Computed values

- SnAlSc [Cmcm]: DFT-PBEsol ρ(300 K) 28.8 micro-ohm cm